Simulation summary

We ran revTPSS on MoWO4 in Cmmm (remark: doubtful: it includes the strain energy of another functional's geometry) and found that its ΔH_f is -1.79 eV per atom.